K4NaAg3O4 [I-42m]
functional: r2SCAN meta-GGA
calculated density: 4.642 g/cm3
mean nearest-neighbor separation: 2.541 angstrom
cell length a: 5.510 angstrom
unit cell dimension c: 13.36 angstrom
mean interatomic distance between sodium and its 4 nearest neighbouring atoms: 2.417 angstrom
mean interatomic distance between silver and its 4 nearest neighbouring atoms: 2.492 angstrom

V<sub>6</sub>CuAu [Pm-3, no. 200]
functional: HSE06 hybrid DFT
remark: doubtful
DOS within ~0.2 eV of E<sub>F</sub>: 0.520 states/eV per atom